Simulation summary

Within DFT (r2SCAN), a substitutional boron impurity at the aluminum site in rhombohedral AlF₃ is found to have a closest boron–fluorine distance, charge state +1 of 1.38 angstrom, an off-centre displacement of the B atom at charge +1 of 0.62 angstrom, a closest boron–fluorine distance, charge state 0 of 1.39 angstrom, an off-centre displacement of the B atom at charge 0 of 0.56 angstrom, a closest boron–fluorine distance, charge state -1 of 1.47 angstrom and an off-centre displacement of the B atom at charge -1 of 0.57 angstrom.